Computed values

formula & symmetry & functional & atomic volume [A^3/atom] \\
\hline
hexagonal Ta$_{3}$CN & P6$_{3}$mc & r2SCAN meta-GGA & 12.4 \\